[rev-vdW-DF2] reaction CH3CH(CH3)OH* → CH3C(CH3)OH* + H* on Ru(0001) precovered with 1.3 DMBD per nm², 1.59 nm² cell, dmbd: 2,3-dimethylbutadiene (remark: this method missed its lab check on clean surfaces' barriers; the clean surface's cell may differ in width): ΔE_TS relative to the clean surface (gas-phase reference for both) = 0.12 eV
[harmonic transition-state theory on optB88-vdW//rev-vdW-DF2] the reaction HCOOH* + F* → HCOO* + HF* on Rh(111) precovered with 9.9 F per nm², 1.01 nm² cell (remark: the same calculation in rev-vdW-DF2 missed its lab check on clean surfaces' barriers; only an estimate, as no saddle converged): log10 of the forward rate constant in s⁻¹ at 200 °C, per site at unit coverages = 6.8, log10 of the forward rate constant in s⁻¹ at 300 °C, per site at unit coverages = 7.7, log10 of the forward rate constant in s⁻¹ at 400 °C, per site at unit coverages = 8.4
[r²SCAN + T-matrix and Boltzmann transport] α-Al2O3 in R-3c, V on Al's site, charge +2, no free-carrier scattering, 1e20 defects/cm³, 300 K, relaxation-time approximation (remark: this method missed its lab check on dopants that give free carriers; the defect's scattering is probably a little low): phonon frequency at 50% cumulative lattice thermal conductivity = 4.2 THz, phonon mean free path ℓ at which the normalised accumulated κ is 50% = 63 nm
[RPBE at r²SCAN's lattice] wurtzite GaN in P63mc, O on N's site next to interstitial F, charge 0, Cs symmetry, local vibrational mode: the highest of 5, mostly of atoms other than the defect's O and F (remark: may lie within the host's longitudinal optical band): harmonic frequency calculated in the 72-atom host supercell with one k-point = 780 cm-1
[PBE0-D3(BJ)/SMD//B3LYP-D4] breaking of the Si-Ge bond in a cluster model of SiGe, SiH2(GeH3)-GeH3, on reaction with HF in the aqueous phase, microsolvated by 4 extra waters, 1 mol/L etchant, associative route (remark: this method missed its lab check; the change with temperature is unreliable; a structure keeps a stray imaginary mode; ωB97M-V's barriers for Ge and SiGe are far above those from measured etch rates): log₁₀(k_TST/s⁻¹) per bond (80 °C, [etchant] = 1 M) = -3.5
[HSE06 (partly with r²SCAN force constants) + T-matrix and Boltzmann transport] ZnInGaO4 in R3m, #160, Mg at an interstitial site, ordered host, 1×10²⁰ defects per cm³ in charge state +2, excluding free-carrier scattering (remark: the same calculation in r2SCAN missed its lab check on dopants that give free carriers; the defect's scattering is probably a little low; the real, disordered material conducts heat much less well): mean defect scattering rate of 0.5 THz phonons = 0.028 ns⁻¹, mean defect scattering rate of 1 THz phonons = 0.46 ns⁻¹, mean defect scattering rate of 1.5 THz phonons = 3.1 ns⁻¹, mean defect scattering rate of 2 THz phonons = 9.4 ns⁻¹
[binary-encounter-Bethe (BEB) theory on G0W0 levels//ωB97X-D3(BJ)] gaseous CHCl3, name: trichloromethane (remark: not checked against measurements): total electron ionization cross section at 100 eV = 11.8 Å², total electron ionization cross section at 200 eV = 9.13 Å², total electron ionization cross section at 500 eV = 5.24 Å², total electron ionization cross section at 1000 eV = 3.14 Å²
[PBEsol ΔSCF on r²SCAN+rVV10 geometries] α-cristobalite SiO2(101) with 4.9 single silanols per nm², C atom (bonded to H and 3 C; one of 3 alike) of intact adsorbed Al(iBu)3, coverage 0.61 per nm² (remark: not checked against measurements): core-level C 1s binding-energy shift (relative to C bonded to H and 3 C in gaseous Al(iBu)3) = -0.66 eV
[optB88-vdW//rev-vdW-DF2] Hf(NH)F3(a) → HfF3(a) + NH(a), HfN(100), Hf/N termination (remark: the same calculation in rev-vdW-DF2 missed its lab check): E_a from the adsorbed reactant = 2.31 eV
[r²SCAN+rVV10] TiSi2O6 glass, one CH4 molecule, static geometry at the minimum-energy site of one simulation cell, centre 3.04 Å from the closest atom of the guest-free glass, closest contact H···O = 2.56 Å (remark: a learned potential made the glass): q_Bader(molecule) = -0.01 e, maximum bond length in the molecule = 1.093 Å, largest single-atom displacement of the glass network = 0.08 Å, glass deformation energy E_def = 0.02 eV
[HSE06 on r²SCAN geometries] In-Ga-Zn oxide (amorphous, 10:1:1 metal atomic ratio), In atom (bonded to 5 O; 3.94 Å from the defect) at an O vacancy (charge 0; the missing O was bonded to 4 In; nearest metals In at 1.8 Å, In at 2.0 Å, In at 2.4 Å, In at 2.7 Å and In at 3.9 Å) (remark: such values missed their lab check, which had only other elements; a learned potential made the glass): ¹¹⁵In NMR quadrupolar coupling parameter C_Q = -142 MHz
[r²SCAN with HSE06 band edges] α-TeO2 in P41212, #92, substitutional Pt on the Te site (remark: not converged with the cell's size; spin-orbit coupling matters here, and is left out; less sure for a partly filled d or f shell; the carriers may be the host's own; a charge may not be stable; the host's gap may be too narrow): ε(-2/-4) − E_v = 3.43 eV, E_c − ε(-2/-4) = 0.74 eV